Simulation summary

crystal & symmetry & system & functional & remark & result & measured \\
\hline
GaAlAs2 & P3m1 & P3m1 order with 33% unlike pairs & GFN1-xTB (tight binding) & - & relative energy vs. the P3m1 ordering with 17% heteroatomic pairs -8.280 meV per atom & - \\
cubic KO3Ta & Pm-3m & - & DFT-r2SCAN & - & calculated density 7.006 g/cm^3; nearest-neighbor distance averaged over all atoms 2.160 Å; unit-cell edge length a 3.990 Å; mean distance between the potassium site and the 6 closest atoms 2.821 Å & density 7.022 g/cm³ (cubic perovskite, calculated from crystal structure), a = 3.989 Å (perovskite, cubic, 298 K) \\
SSeW & - & 2D form, biaxially strained in plane by -0.8% & DFT-r2SCAN & - & lowest q = 0 optical phonon frequency ν_opt (minus sign if imaginary) 204.3 cm^-1 & - \\
monoclinic Nb2O10PTa & Pm & - & optB86b-vdW & doubtful & electron effective mass 1.36 m_e & - \\
tetragonal CaHfLi2Sn4 & P4/mmm & - & DFT-PBEsol & - & volume per atom 21.9 Å³/atom & - \\
trigonal ordered Si0.5Ge0.5 & P-3m1 & - & DFT-PBE & - & unit-cell edge length a 3.944 Å; lattice constant c 6.515 Å; calculated density 3.812 g/cm^3; nearest-neighbor distance averaged over all atoms 2.417 Å & - \\
tetragonal HLi4N & I4_1/a & - & WC & - & E_form -0.53 eV/atom & - \\
monoclinic Cd2Pb3Se5 & C2/m & +1% biaxial strain parallel to (001) & DFT-r2SCAN & - & longest Cd–neighbour distance in the first coordination sphere 3.068 Å; out-of-plane strain normal to (001) -0.707 % & - \\
cubic Li3SbTe4 & Pm-3m & - & DFT-PBEsol & - & E_form -0.29 eV/atom & - \\
bcc Mo & - & - & DFT-PBEsol & - & bulk modulus B_0 282 GPa & bulk modulus 261 GPa (293 K) \\
trigonal ordered Mg0.25Zn0.75O & P3m1 & -2.4% biaxial strain parallel to (0001) & PET-OMAD-S+D3(BJ) (machine-learned potential) & - & volume per atom 11.3 Å³/atom & - \\
HfTaCN & R3m & - & DFT-r2SCAN & - & E_form -1.31 eV/atom & - \\